Calculated properties

Formula & Functional & Relative energy (starting structure = 0) [eV] \\
\hline
Si: silicon with 3 H added, structure 58434e & DFT-r2SCAN & -0.77 \\